Relaxed structures from a DFT study of In on Si's site next to interstitial Ni in Si (Fd-3m)

They can include metastable forms and reference structures, such as a clean host or a free molecule. Learned potentials proposed many of the starting structures, and made any amorphous part.

A periodic cell (InNiSi255, charge +1), relaxed in DD-r2SCAN (8.5% exact exchange):
257
Lattice="-10.8755 10.8755 10.8755 10.8755 -10.8755 10.8755 10.8755 10.8755 -10.8755" pbc="T T T"
Si 9.516 9.527 -9.507
Si 10.871 8.16 -8.155
Si 8.154 10.881 -8.153
Si 9.514 6.803 -6.792
Si 6.795 9.52 -6.796
Si 10.871 5.439 -5.437
Si 8.154 8.162 -5.437
Si 13.583 8.15 -5.447
Si 5.437 10.88 -5.438
Si 8.155 13.59 -5.444
Si 9.512 4.08 -4.082
Si 6.793 6.802 -4.081
Si 12.229 6.8 -4.083
Si 9.514 9.527 -4.087
Si 6.797 12.236 -4.078
Si 4.083 14.955 -4.072
Si 5.432 2.725 -2.724
Si 8.154 5.441 -2.724
Si 13.599 5.443 -2.734
Si 5.434 8.158 -2.72
Si 10.876 8.173 -2.735
Si 2.764 10.882 -2.67
Si 8.156 10.877 -2.721
Si 5.443 13.595 -2.715
Si 2.718 16.313 -2.717
Si 6.799 4.078 -1.365
Si 12.241 4.085 -1.382
Si 4.077 6.799 -1.36
Si 9.515 6.821 -1.388
Si 14.951 6.795 -1.36
Si 6.796 9.518 -1.361
Si 4.077 17.672 -1.362
Si 1.373 9.534 -1.333
Si 4.108 12.244 -1.325
Si 1.369 14.964 -1.335
Si 2.718 2.718 -0.007
Si 8.162 2.712 -0.011
Si 13.629 2.73 -0.048
Si 0.004 5.423 0.018
Si 5.441 5.434 -0.002
Si 10.886 5.473 -0.048
Si 2.727 8.152 0.014
Si 8.158 8.156 -0.006
Si 0.014 10.875 0.039
Si 5.455 10.871 0.019
Si 2.726 13.595 0.016
Si 8.158 13.591 -0.003
Si 0 16.321 0.016
Si 5.434 16.307 -0.005
Si 2.712 19.029 -0.005
Si 6.751 1.335 1.285
Si 12.274 1.382 1.295
Si 9.538 4.118 1.295
Si 14.948 -1.353 1.355
Si 1.354 1.363 1.351
Si 17.671 1.358 1.357
Si -1.362 4.07 1.369
Si 4.084 4.072 1.356
Si 14.958 4.083 1.352
Si 1.363 6.792 1.367
Si 6.803 6.792 1.355
Si 12.239 6.802 1.352
Si -1.359 9.514 1.375
Si 4.087 9.512 1.37
Si 9.514 9.515 1.357
Si 1.371 12.24 1.383
Si 6.808 12.235 1.368
Si -1.354 14.966 1.383
Si 4.082 14.954 1.368
Si 1.359 17.677 1.368
Si 8.01 -0.146 2.574
Si 11.026 2.87 2.597
Si 16.303 -2.707 2.723
Si 2.708 -0.006 2.702
Si 13.59 0.029 2.701
Si 0.003 2.715 2.722
Si 5.44 2.684 2.701
Si 16.313 2.721 2.712
Si -2.718 5.436 2.722
Si 2.728 5.428 2.721
Si 8.185 5.434 2.701
Si 13.632 5.476 2.714
Si 0.004 8.149 2.727
Si 5.449 8.147 2.723
Si 10.877 8.157 2.712
Si -2.715 10.88 2.73
Si 2.728 10.87 2.731
Si 8.162 10.873 2.722
Si -0.001 13.594 2.733
Si 5.44 13.59 2.721
Si -2.725 16.323 2.731
Si 2.704 16.299 2.721
In 9.519 1.364 3.859
Si 12.191 -1.32 4.034
Si 6.836 4.035 4.034
Si 14.931 -4.057 4.078
Si 1.355 -1.357 4.074
Si 6.747 -1.409 4.063
Si -1.36 1.36 4.077
Si 4.06 1.352 4.064
Si 14.957 1.363 4.076
Si 1.363 4.076 4.08
Si 12.29 4.134 4.08
Si 17.671 4.076 4.076
Si -1.359 6.792 4.082
Si 4.099 6.775 4.078
Si 9.519 6.801 4.076
Si -4.071 9.524 4.085
Si 1.368 9.506 4.081
Si 6.801 9.514 4.08
Si 12.232 9.515 4.076
Si -1.359 12.236 4.086
Si 4.084 12.233 4.083
Si 1.354 14.949 4.087
Si 4.055 17.65 4.076
Si 10.869 -5.435 5.439
Si 16.297 -5.422 5.439
Si 8.132 -2.757 5.414
Si 13.561 -2.683 5.439
Si 0 0.005 5.433
Si 5.399 -0.024 5.414
Si 2.721 2.713 5.439
Si 13.605 2.726 5.435
Si 0.003 5.433 5.438
Si 5.473 5.405 5.439
Si 10.882 5.449 5.435
Si 2.734 8.141 5.439
Si -2.718 8.153 5.438
Si 8.161 8.157 5.438
Si 0.004 10.869 5.439
Si 5.443 10.873 5.439
Si 10.871 10.874 5.432
Si -2.726 13.599 5.439
Si 2.72 13.59 5.438
Si 5.431 16.302 5.429
Si 10.976 -0.098 5.651
Si 8.058 2.82 5.651
Ni 8.894 0.738 6.238
Si 9.515 -6.798 6.798
Si 14.945 -6.788 6.794
Si 6.786 -4.098 6.796
Si 12.214 -4.058 6.796
Si 9.494 -1.459 6.824
Si 4.058 -1.37 6.796
Si 14.95 -1.349 6.798
Si 6.697 1.337 6.824
Si 1.358 1.359 6.798
Si -1.358 4.067 6.787
Si 4.098 4.058 6.796
Si -4.079 6.791 6.791
Si 1.368 6.789 6.794
Si 6.807 6.794 6.798
Si 12.236 6.802 6.803
Si -1.357 9.511 6.793
Si 4.082 9.512 6.795
Si 9.517 9.516 6.798
Si -4.084 12.238 6.793
Si 1.361 12.231 6.794
Si 6.807 12.234 6.789
Si 4.08 14.949 6.792
Si 12.293 1.382 6.865
Si 9.538 4.137 6.865
Si 5.426 -2.73 8.143
Si -2.72 5.42 8.137
Si -5.446 8.149 8.141
Si -2.723 10.872 8.146
Si 0.001 13.596 8.146
Si 5.454 13.596 8.141
Si 10.873 -8.157 8.156
Si 8.158 -5.442 8.159
Si 13.586 -5.426 8.156
Si 10.884 -2.734 8.232
Si 2.715 0.002 8.159
Si -0.001 2.717 8.156
Si 5.422 2.727 8.232
Si 10.882 2.726 8.194
Si 2.73 5.43 8.156
Si 8.162 5.484 8.205
Si 0.005 8.151 8.151
Si 5.438 8.154 8.155
Si 10.875 8.163 8.161
Si 2.722 10.874 8.151
Si 8.157 10.876 8.155
Si 8.161 0.005 8.261
Si 9.514 -9.516 9.514
Si 6.8 -6.799 9.516
Si 12.231 -6.794 9.513
Si 9.507 -4.098 9.548
Si 1.357 -1.356 9.516
Si 6.77 -1.386 9.529
Si -1.36 1.358 9.514
Si 4.058 1.351 9.548
Si -4.074 4.077 9.515
Si 1.362 4.075 9.513
Si 6.814 4.092 9.542
Si -1.357 6.77 9.483
Si 4.08 6.796 9.516
Si -4.088 9.507 9.491
Si 1.359 9.518 9.511
Si 6.798 9.516 9.514
Si -6.825 12.238 9.483
Si -1.361 12.234 9.498
Si 4.101 12.234 9.488
Si 9.534 1.378 9.575
Si 9.525 6.828 9.551
Si -2.731 8.116 10.82
Si -5.479 10.864 10.82
Si 10.871 -10.873 10.873
Si 8.157 -8.158 10.876
Si 5.442 -5.435 10.872
Si 2.721 -2.714 10.872
Si 8.158 -2.723 10.892
Si -0.002 0.001 10.876
Si 5.433 0.002 10.892
Si 2.704 2.723 10.893
Si 8.156 2.733 10.915
Si -0.001 5.438 10.868
Si 5.433 5.446 10.889
Si 2.714 8.16 10.873
Si 8.151 8.175 10.895
Si -0.007 10.882 10.865
Si 5.437 10.878 10.87
Si 6.793 -4.079 12.243
Si 4.077 -1.363 12.243
Si 1.35 1.358 12.244
Si -1.357 4.073 12.226
Si 4.073 4.083 12.242
Si -4.084 6.79 12.223
Si 1.353 6.803 12.231
Si 6.793 6.806 12.245
Si -6.805 9.511 12.223
Si -1.384 9.47 12.161
Si 6.794 1.36 12.25
Si 5.451 -2.705 13.601
Si 2.716 0.001 13.597
Si -0.004 2.722 13.598
Si 5.43 2.723 13.602
Si -2.725 5.427 13.577
Si 2.708 5.447 13.597
Si -5.476 8.119 13.584
Si -0.036 8.16 13.577
Si -4.076 4.075 14.95
Si -1.367 6.779 14.939
Si 4.1 -4.056 14.956
Si -1.359 1.359 14.953
Si 4.073 1.361 14.957
Si 1.356 4.083 14.955
Si 6.786 4.088 14.957
Si 5.438 -5.439 16.31
Si 2.717 -2.718 16.31
Si 5.434 0.002 16.313
Si -2.715 2.72 16.308
Si 2.713 2.722 16.313
Si 4.072 -1.359 17.667
Si 1.347 1.361 17.662
Si 2.701 0 19.013
Si 1.357 -1.355 20.39

A periodic cell (InNiSi255, net moment 1 μB), relaxed in DD-r2SCAN (8.5% exact exchange):
257
Lattice="-10.8755 10.8755 10.8755 10.8755 -10.8755 10.8755 10.8755 10.8755 -10.8755" pbc="T T T"
Si 9.515 9.526 -9.508
Si 10.872 8.158 -8.156
Si 8.154 10.88 -8.153
Si 9.514 6.802 -6.793
Si 6.795 9.519 -6.796
Si 12.232 9.517 -6.801
Si 10.871 5.438 -5.437
Si 8.154 8.161 -5.436
Si 13.585 8.151 -5.445
Si 5.436 10.878 -5.437
Si 8.155 13.59 -5.443
Si 9.513 4.079 -4.079
Si 6.795 6.798 -4.08
Si 12.23 6.799 -4.082
Si 9.515 9.527 -4.087
Si 6.796 12.235 -4.078
Si 4.08 14.954 -4.076
Si 5.435 2.722 -2.722
Si 8.155 5.44 -2.722
Si 13.596 5.44 -2.729
Si 5.436 8.156 -2.72
Si 10.876 8.174 -2.734
Si 2.758 10.882 -2.681
Si 8.156 10.877 -2.72
Si 5.441 13.595 -2.716
Si 2.716 16.311 -2.718
Si 6.8 4.077 -1.36
Si 12.239 4.083 -1.374
Si 4.079 6.797 -1.358
Si 9.516 6.822 -1.386
Si 14.951 6.795 -1.36
Si 6.797 9.516 -1.36
Si 1.36 14.955 -1.35
Si 4.076 17.671 -1.362
Si 1.373 9.528 -1.34
Si 4.104 12.239 -1.331
Si 10.869 0.005 -0.003
Si 2.718 2.719 -0.005
Si 8.161 2.713 -0.003
Si 13.629 2.724 -0.043
Si 0.002 5.423 0.016
Si 5.44 5.435 0
Si 10.88 5.473 -0.043
Si 2.725 8.154 0.01
Si 8.157 8.156 -0.004
Si 0.014 10.876 0.028
Si 5.453 10.873 0.016
Si 2.722 13.595 0.008
Si 0 16.317 0.008
Si 5.435 16.309 -0.003
Si 2.714 19.03 -0.003
Si 6.755 1.336 1.301
Si 12.275 1.38 1.306
Si 9.536 4.119 1.306
Si 14.948 -1.354 1.359
Si 1.356 1.361 1.354
Si 17.671 1.359 1.358
Si -1.36 4.07 1.369
Si 4.082 4.073 1.359
Si 14.958 4.083 1.353
Si 1.362 6.793 1.364
Si 6.802 6.792 1.359
Si 12.239 6.802 1.353
Si -1.359 9.515 1.368
Si 4.085 9.513 1.367
Si 9.515 9.515 1.358
Si 1.37 12.239 1.377
Si 6.807 12.234 1.367
Si -1.356 14.965 1.377
Si 4.079 14.953 1.363
Si 1.358 17.673 1.363
Si 8.031 -0.125 2.587
Si 11.025 2.869 2.592
Si 16.307 -2.712 2.722
Si 2.711 -0.004 2.707
Si 13.586 0.016 2.71
Si 0.003 2.716 2.723
Si 5.439 2.694 2.706
Si 16.312 2.72 2.715
Si -2.719 5.435 2.722
Si 2.725 5.433 2.72
Si 8.172 5.43 2.71
Si 13.632 5.476 2.717
Si 0.002 8.152 2.723
Si 5.444 8.151 2.722
Si 10.876 8.156 2.715
Si -2.714 10.881 2.725
Si 2.726 10.872 2.728
Si 8.161 10.874 2.722
Si 0 13.595 2.728
Si 5.439 13.591 2.719
Si -2.723 16.321 2.728
Si 2.706 16.301 2.719
In 9.538 1.382 3.899
Si 14.95 -4.074 4.08
Si 6.76 -1.396 4.067
Si 12.219 -1.356 4.057
Si -1.36 1.36 4.077
Si 4.065 1.354 4.068
Si 14.953 1.361 4.077
Si 1.363 4.077 4.08
Si 6.8 4.063 4.057
Si 12.288 4.132 4.076
Si 17.67 4.076 4.077
Si -1.359 6.794 4.08
Si 4.082 6.794 4.08
Si 9.517 6.797 4.077
Si -4.069 9.526 4.083
Si 1.36 9.514 4.08
Si 6.8 9.514 4.08
Si 12.232 9.514 4.077
Si -1.358 12.237 4.083
Si 4.083 12.233 4.083
Si 1.354 14.949 4.085
Si -4.081 14.955 4.08
Si 6.798 14.951 4.074
Si 4.058 17.653 4.075
Si 10.873 -5.434 5.44
Si 16.31 -5.435 5.437
Si 8.143 -2.744 5.423
Si 13.585 -2.71 5.432
Si 0.001 0.005 5.433
Si 5.412 -0.013 5.423
Si 2.722 2.717 5.44
Si 13.599 2.723 5.437
Si -5.437 5.438 5.436
Si 0.002 5.435 5.438
Si 5.446 5.429 5.432
Si 10.879 5.443 5.437
Si -2.717 8.155 5.438
Si 2.721 8.153 5.437
Si 8.158 8.155 5.438
Si -5.44 10.878 5.438
Si 0.001 10.873 5.439
Si 5.442 10.873 5.439
Si 10.87 10.874 5.433
Si -2.722 13.595 5.439
Si 2.719 13.591 5.439
Si 5.432 16.305 5.431
Si 10.976 -0.095 5.588
Si 8.061 2.82 5.588
Ni 8.895 0.739 6.257
Si 9.516 -6.796 6.797
Si 14.951 -6.793 6.796
Si 6.791 -4.093 6.793
Si 12.227 -4.066 6.8
Si 4.063 -1.365 6.793
Si 9.515 -1.449 6.829
Si 14.951 -1.356 6.797
Si 1.36 1.36 6.797
Si 6.707 1.359 6.829
Si 12.284 1.363 6.847
Si -1.358 4.068 6.787
Si 4.09 4.071 6.8
Si 9.519 4.127 6.847
Si -4.078 6.793 6.792
Si 1.363 6.794 6.796
Si 6.8 6.795 6.797
Si 12.235 6.8 6.799
Si -1.358 9.513 6.796
Si 4.079 9.514 6.796
Si 9.516 9.515 6.797
Si -4.081 12.237 6.796
Si 1.36 12.233 6.796
Si 6.808 12.234 6.789
Si 4.08 14.95 6.793
Si 5.426 -2.73 8.142
Si -2.719 5.422 8.139
Si -5.444 8.151 8.146
Si 5.454 13.596 8.141
Si 10.873 -8.156 8.156
Si 8.159 -5.439 8.158
Si 13.59 -5.433 8.156
Si 10.885 -2.736 8.216
Si 2.717 0.003 8.158
Si 0 2.717 8.156
Si 5.42 2.729 8.216
Si 10.873 2.717 8.171
Si 2.724 5.434 8.156
Si 8.163 5.477 8.194
Si 0.003 8.154 8.154
Si 5.437 8.155 8.155
Si 10.876 8.161 8.16
Si -2.722 10.873 8.151
Si 2.721 10.875 8.154
Si 8.157 10.875 8.156
Si 0 13.595 8.151
Si 8.154 -0.002 8.252
Si 9.514 -9.516 9.515
Si 6.801 -6.798 9.515
Si 12.233 -6.796 9.515
Si 9.515 -4.098 9.542
Si 1.359 -1.355 9.515
Si 6.77 -1.386 9.526
Si -1.36 1.358 9.515
Si 4.058 1.359 9.542
Si -4.076 4.077 9.515
Si 1.36 4.077 9.515
Si 6.809 4.092 9.536
Si -1.359 6.772 9.487
Si 4.077 6.798 9.517
Si 9.52 6.824 9.544
Si -4.086 9.508 9.5
Si 1.357 9.52 9.516
Si 6.797 9.516 9.515
Si -6.822 12.236 9.487
Si -1.361 12.234 9.506
Si 4.102 12.235 9.49
Si 9.529 1.373 9.566
Si -2.725 8.119 10.829
Si -5.476 10.87 10.829
Si 10.873 -10.874 10.874
Si 8.157 -8.158 10.877
Si 5.443 -5.435 10.873
Si 2.721 -2.713 10.873
Si 8.158 -2.723 10.885
Si -0.002 0.001 10.877
Si 5.433 0.002 10.885
Si -2.718 2.716 10.874
Si 2.704 2.721 10.891
Si 8.157 2.733 10.904
Si -0.001 5.437 10.87
Si 5.434 5.444 10.885
Si 2.715 8.16 10.875
Si 8.153 8.173 10.892
Si 5.437 10.876 10.872
Si 6.797 -4.078 12.241
Si 4.078 -1.359 12.241
Si 1.35 1.359 12.244
Si 6.796 1.36 12.244
Si -1.358 4.075 12.229
Si 4.073 4.082 12.24
Si -4.083 6.793 12.227
Si 1.353 6.802 12.234
Si 6.794 6.805 12.243
Si -6.802 9.512 12.227
Si -1.383 9.475 12.176
Si 5.453 -2.703 13.598
Si 2.716 0.001 13.597
Si -0.004 2.722 13.599
Si 5.432 2.721 13.598
Si -2.723 5.431 13.583
Si 2.714 5.444 13.596
Si -5.467 8.128 13.592
Si -0.025 8.158 13.581
Si -1.365 6.784 14.944
Si 4.102 -4.054 14.955
Si -1.359 1.36 14.953
Si 4.075 1.36 14.956
Si 1.358 4.083 14.956
Si 2.718 -2.717 16.311
Si -2.715 2.72 16.308
Si 2.716 2.721 16.313
Si 4.073 -1.359 17.668
Si 1.348 1.361 17.662
Si 2.702 0.001 19.014
Si 1.358 -1.356 20.39

A periodic cell (InNiSi255, charge -1), relaxed in DD-r2SCAN (8.5% exact exchange):
257
Lattice="-10.8755 10.8755 10.8755 10.8755 -10.8755 10.8755 10.8755 10.8755 -10.8755" pbc="T T T"
Si 9.466 9.52 -9.466
Si 10.87 8.155 -8.152
Si 8.125 10.887 -8.125
Si 9.514 6.794 -6.793
Si 6.78 9.515 -6.78
Si 10.874 5.434 -5.434
Si 8.154 8.156 -5.435
Si 5.426 10.875 -5.426
Si 9.514 4.079 -4.076
Si 14.956 4.076 -4.078
Si 6.796 6.796 -4.077
Si 12.236 6.798 -4.08
Si 4.072 9.513 -4.072
Si 9.518 9.517 -4.081
Si 6.795 12.234 -4.076
Si 4.08 14.953 -4.08
Si 5.482 2.748 -2.711
Si 10.874 2.719 -2.718
Si 16.317 2.717 -2.719
Si 2.723 5.416 -2.724
Si 13.595 5.437 -2.72
Si 8.175 5.459 -2.715
Si 5.434 8.153 -2.717
Si 10.884 8.165 -2.72
Si 2.716 10.875 -2.717
Si 8.157 10.874 -2.72
Si 5.437 13.594 -2.718
Si 2.72 16.311 -2.721
Si 9.514 1.36 -1.359
Si 20.385 1.361 -1.358
Si 1.357 4.085 -1.358
Si 6.824 4.106 -1.361
Si 12.235 4.078 -1.361
Si 17.666 4.081 -1.354
Si 4.074 6.788 -1.363
Si 9.529 6.811 -1.359
Si 1.361 9.514 -1.361
Si 6.796 9.514 -1.361
Si 4.073 12.236 -1.362
Si 1.359 14.955 -1.359
Si 4.204 1.452 -1.266
Si 1.266 20.265 -1.266
Ni 0.914 1.804 -0.914
Si 5.482 0.007 0.029
Si 10.874 0.001 0
Si 16.317 0 -0.002
Si 8.159 2.722 0.003
Si 13.594 2.713 -0.006
Si 19.029 2.717 -0.001
Si 2.794 2.758 0.039
Si 0.001 5.44 -0.001
Si 5.439 5.442 0.005
Si 10.878 5.439 -0.001
Si 16.308 5.439 0.001
Si 2.719 8.152 -0.002
Si 8.159 8.16 0.001
Si 0.005 10.876 -0.006
Si 5.429 10.874 -0.009
Si 2.717 13.595 0
Si 8.155 13.593 -0.002
Si -0.003 16.31 0.003
Si 2.711 18.987 0.029
Si -0.04 21.675 0.039
Si 6.782 12.235 1.346
Si 9.514 -1.357 1.36
Si 14.956 -1.359 1.357
Si 1.357 1.361 1.366
Si 6.824 1.358 1.388
Si 12.235 1.358 1.359
Si 17.666 1.365 1.362
Si -1.355 4.074 1.355
Si 4.074 4.128 1.409
Si 9.519 4.079 1.36
Si 14.95 4.07 1.351
Si 1.353 6.803 1.362
Si 6.8 6.801 1.361
Si 12.234 6.796 1.358
Si -1.351 9.519 1.351
Si 4.077 9.513 1.357
Si 9.515 9.518 1.361
Si 1.361 12.234 1.359
Si -1.36 14.95 1.36
Si 4.075 14.955 1.36
Si 1.36 17.645 1.388
Si 10.874 -2.715 2.716
Si 16.31 -2.72 2.722
Si 2.723 -0.005 2.697
Si 8.175 0.004 2.74
Si 13.595 -0.001 2.718
Si 0.001 2.717 2.722
Si 5.439 2.723 2.724
Si 10.878 2.717 2.72
Si 16.308 2.719 2.72
Si -2.715 5.434 2.715
Si 8.159 5.439 2.72
Si 13.593 5.423 2.704
Si -0.001 8.161 2.72
Si 5.438 8.159 2.722
Si 10.878 8.158 2.719
Si -2.704 10.876 2.704
Si 2.72 10.874 2.718
Si 8.135 10.879 2.7
Si 0.001 13.592 2.72
Si 5.434 13.595 2.716
Si -2.72 16.31 2.72
Si 2.715 16.294 2.74
Si 2.707 5.469 2.75
Si 4.077 -4.078 4.078
Si 9.514 -4.075 4.075
Si 14.952 -4.079 4.079
Si 1.362 -1.356 4.069
Si 6.796 -1.358 4.078
Si 12.236 -1.361 4.079
Si -1.362 1.365 4.085
Si 4.074 1.356 4.069
Si 9.529 1.36 4.093
Si 14.951 1.359 4.08
Si -4.078 4.077 4.077
Si 1.353 4.081 4.085
Si 6.8 4.08 4.082
Si 12.234 4.077 4.077
Si -1.359 6.796 4.077
Si 4.078 6.814 4.096
Si 9.518 6.798 4.079
Si 14.95 6.775 4.056
Si -4.056 9.519 4.056
Si 1.359 9.519 4.08
Si 6.798 9.517 4.079
Si -1.358 12.235 4.077
Si 4.079 12.233 4.079
Si 9.487 12.234 4.051
Si 1.359 14.94 4.093
Si -4.079 14.951 4.079
Si 6.793 14.955 4.075
Si 5.435 -5.435 5.437
Si 10.87 -5.433 5.436
Si 2.716 -2.716 5.434
Si 8.154 -2.716 5.437
Si 13.592 -2.722 5.441
Si 0.001 0 5.433
Si 5.434 0.002 5.434
Si 10.884 -0.001 5.446
Si -2.721 2.719 5.442
Si 2.719 2.717 5.433
Si 8.159 2.719 5.442
Si 13.594 2.719 5.439
Si -5.435 5.436 5.435
Si -0.001 5.439 5.442
Si 5.438 5.44 5.441
Si 10.878 5.438 5.439
Si 13.611 8.132 5.414
Si -2.718 8.153 5.435
Si 2.718 8.168 5.449
Si 8.161 8.159 5.44
Si -5.414 10.858 5.414
Si -0.001 10.876 5.439
Si 5.441 10.877 5.441
Si 10.846 10.883 5.393
Si -2.719 13.591 5.439
Si 2.72 13.585 5.446
Si -5.44 16.309 5.44
Si -6.723 9.441 6.722
Si 9.466 -6.747 6.801
Si 6.78 -4.061 6.797
Si 12.238 -4.087 6.801
Si 4.072 -1.353 6.795
Si 9.518 -1.362 6.798
Si 1.361 1.358 6.795
Si 6.796 1.357 6.796
Si 12.237 1.36 6.802
Si -1.351 4.07 6.801
Si 4.077 4.076 6.795
Si 9.515 4.08 6.8
Si -4.056 6.775 6.8
Si 1.359 6.799 6.8
Si 6.798 6.798 6.799
Si 12.24 6.796 6.794
Si -1.359 9.514 6.795
Si 4.08 9.522 6.804
Si 9.532 9.512 6.793
Si -4.078 12.229 6.794
Si 1.358 12.232 6.802
Si 6.806 12.232 6.801
Si -6.793 14.937 6.793
Si -5.414 8.132 8.14
Si 8.125 -5.406 8.168
Si 5.426 -2.707 8.157
Si 10.877 -2.723 8.156
Si 2.716 0.002 8.156
Si 8.157 -0.001 8.155
Si 0.005 2.713 8.157
Si 5.429 2.71 8.155
Si 10.875 2.72 8.158
Si -2.704 5.423 8.157
Si 2.72 5.437 8.156
Si 8.135 5.418 8.16
Si 10.846 8.112 8.164
Si -0.001 8.157 8.157
Si 5.441 8.159 8.159
In -8.179 10.897 8.179
Si -2.717 10.873 8.155
Si 2.719 10.878 8.159
Si 8.178 10.87 8.152
Si 4.075 -4.077 9.516
Si 9.513 -4.072 9.522
Si 1.362 -1.355 9.517
Si 6.795 -1.357 9.516
Si -1.359 1.358 9.516
Si 4.073 1.356 9.517
Si 9.516 1.359 9.515
Si -4.078 4.077 9.516
Si 1.361 4.078 9.516
Si 6.782 4.064 9.516
Si -6.795 6.796 9.511
Si -1.358 6.796 9.516
Si 4.079 6.798 9.514
Si 9.487 6.769 9.515
Si -4.078 9.513 9.511
Si 1.358 9.52 9.513
Si 6.806 9.52 9.513
Si 4.08 12.233 9.515
Si 2.718 -2.718 10.876
Si 8.155 -2.715 10.876
Si 0 0.001 10.877
Si 5.437 0 10.876
Si 2.717 2.719 10.877
Si 8.155 2.716 10.874
Si -5.439 5.438 10.872
Si 0.001 5.439 10.873
Si 5.434 5.434 10.876
Si -2.719 8.158 10.872
Si 2.72 8.165 10.867
Si 8.151 8.155 10.88
Si 6.798 -4.08 12.234
Si 4.08 -1.362 12.234
Si 1.359 1.36 12.236
Si 6.798 1.359 12.234
Si -1.36 4.079 12.231
Si 4.075 4.079 12.236
Si -4.079 6.798 12.232
Si 1.359 6.811 12.221
Si 6.793 6.794 12.237
Si -6.793 9.512 12.218
Si 5.441 -2.722 13.593
Si 2.72 -0.002 13.592
Si -0.003 2.722 13.592
Si 5.436 2.715 13.594
Si -2.72 5.439 13.592
Si 2.715 5.459 13.575
Si -5.44 8.159 13.59
Si 1.36 4.106 14.926
Si 1.364 -1.363 14.953
Si 4.081 1.354 14.953
Si -2.724 2.723 16.311
Si 2.711 2.748 16.268
Si 1.266 1.452 17.547
Si -0.04 2.758 18.956
